TbNi10Si2 (P4/nmm); r²SCAN; interband ε_2 at 3 eV 12; interband ε_2 at 5 eV 5.8
BaSrZn3 (Cmcm); r2SCAN+rVV10; interband ε_2 at 3 eV 3.6; interband ε_2 at 5 eV 3.2
ScCo4Ru (F-43m); r²SCAN; interband ε_2 at 0.5 eV 85; interband ε_2 at 0.75 eV 69; interband ε_2 at 1 eV 62; interband ε_2 at 1.25 eV 35; interband ε_2 at 1.5 eV 30; interband ε_2 at 2 eV 30
Y3Ni6Sn5 (Immm); r²SCAN; interband ε_2 at 3 eV 12; interband ε_2 at 5 eV 9.6
MgPtSn2 (P2_1/m); r²SCAN; interband ε_2 at 0.5 eV 35; interband ε_2 at 0.75 eV 44; interband ε_2 at 1 eV 47; interband ε_2 at 1.25 eV 43; interband ε_2 at 1.5 eV 33; interband ε_2 at 2 eV 25
Ca3ZnGa (Cmcm); r²SCAN; interband ε_2 at 0.5 eV 68; interband ε_2 at 0.75 eV 44; interband ε_2 at 1 eV 29; interband ε_2 at 1.25 eV 21; interband ε_2 at 1.5 eV 15; interband ε_2 at 2 eV 8.0
HfRhIrZn (F-43m); r²SCAN; interband ε_2 at 0.5 eV 70; interband ε_2 at 0.75 eV 60; interband ε_2 at 1 eV 47; interband ε_2 at 1.25 eV 40; interband ε_2 at 1.5 eV 32; interband ε_2 at 2 eV 16
Zr2AlC (R-3m); r²SCAN; interband ε_2 at 3 eV 16; interband ε_2 at 5 eV 10
Hf2NiN (Cmcm); r²SCAN; interband ε_2 at 3 eV 12; interband ε_2 at 5 eV 9.1
Sc3ZrRu (C2/m); r²SCAN; interband ε_2 at 0.5 eV 62; interband ε_2 at 0.75 eV 48; interband ε_2 at 1 eV 34; interband ε_2 at 1.25 eV 29; interband ε_2 at 1.5 eV 25; interband ε_2 at 2 eV 20
Sr3Rh2Ga4 (C2/m); r²SCAN; interband ε_2 at 0.5 eV 61; interband ε_2 at 0.75 eV 44; interband ε_2 at 1 eV 31; interband ε_2 at 1.25 eV 21; interband ε_2 at 1.5 eV 20; interband ε_2 at 2 eV 16
HfZr2Zn (P4/mmm); r²SCAN; interband ε_2 at 0.5 eV 37; interband ε_2 at 0.75 eV 35; interband ε_2 at 1 eV 34; interband ε_2 at 1.25 eV 31; interband ε_2 at 1.5 eV 32; interband ε_2 at 2 eV 23
Ti4AsTe5 (C2/m); r²SCAN; interband ε_2 at 3 eV 13; interband ε_2 at 5 eV 7.2
RuRh2Al8 (Immm); r²SCAN; interband ε_2 at 3 eV 19; interband ε_2 at 5 eV 15
Ca2PdPt4Ge3 (P-4m2); r²SCAN; interband ε_2 at 3 eV 8.7; interband ε_2 at 5 eV 6.9
HfAg4Zn5 (P4/mmm); r²SCAN; interband ε_2 at 3 eV 12; interband ε_2 at 5 eV 5.2
Ta14NbSn (Cmmm); r²SCAN; interband ε_2 at 3 eV 15; interband ε_2 at 5 eV 15
Pd6Au5Zn (Cmmm); r²SCAN; interband ε_2 at 0.5 eV 25; interband ε_2 at 0.75 eV 21; interband ε_2 at 1 eV 30; interband ε_2 at 1.25 eV 31; interband ε_2 at 1.5 eV 29; interband ε_2 at 2 eV 17
Sr4Bi2N (Cmmm); r2SCAN+rVV10; interband ε_2 at 0.5 eV 11; interband ε_2 at 0.75 eV 11; interband ε_2 at 1 eV 4.6; interband ε_2 at 1.25 eV 3.6; interband ε_2 at 1.5 eV 4.1; interband ε_2 at 2 eV 2.8
Ca8PtZn2 (C2/m); r²SCAN; interband ε_2 at 3 eV 4.5; interband ε_2 at 5 eV 3.2
Y3Mg3Rh2Ag (P-62m); r²SCAN; interband ε_2 at 3 eV 10; interband ε_2 at 5 eV 4.0
IrGa3 (Cmcm); r²SCAN; interband ε_2 at 3 eV 20; interband ε_2 at 5 eV 12
AuSb2 (Cmcm); r2SCAN+rVV10; interband ε_2 at 3 eV 6.4; interband ε_2 at 5 eV 3.5
HfZr2Ni4Si4 (Immm); r²SCAN; interband ε_2 at 3 eV 15; interband ε_2 at 5 eV 10
PdBiSb (P2_1/m); r2SCAN+rVV10; interband ε_2 at 0.5 eV 63; interband ε_2 at 0.75 eV 43; interband ε_2 at 1 eV 41; interband ε_2 at 1.25 eV 36; interband ε_2 at 1.5 eV 30; interband ε_2 at 2 eV 24
Ni5IrZn6 (Cmmm); r²SCAN; interband ε_2 at 0.5 eV 48; interband ε_2 at 0.75 eV 32; interband ε_2 at 1 eV 29; interband ε_2 at 1.25 eV 26; interband ε_2 at 1.5 eV 22; interband ε_2 at 2 eV 17
Pd7AuSb2 (I4/mmm); r²SCAN; interband ε_2 at 3 eV 12; interband ε_2 at 5 eV 5.0
Ca2ZrIr3 (P6_3/mmc); r²SCAN; interband ε_2 at 0.5 eV 45; interband ε_2 at 0.75 eV 31; interband ε_2 at 1 eV 28; interband ε_2 at 1.25 eV 31; interband ε_2 at 1.5 eV 26; interband ε_2 at 2 eV 21
Fr2TlF4 (I4/mmm); r²SCAN; interband ε_2 at 3 eV 0.00; interband ε_2 at 5 eV 1.3
Sr2Pt3AgIn4 (P-4m2); r²SCAN; interband ε_2 at 3 eV 6.3; interband ε_2 at 5 eV 5.0
ZrFeRh4Zn2 (P4/mmm); r²SCAN; interband ε_2 at 0.5 eV 25; interband ε_2 at 0.75 eV 36; interband ε_2 at 1 eV 34; interband ε_2 at 1.25 eV 33; interband ε_2 at 1.5 eV 32; interband ε_2 at 2 eV 25
YSc2Ga6 (P6/mmm); r²SCAN; interband ε_2 at 3 eV 17; interband ε_2 at 5 eV 9.5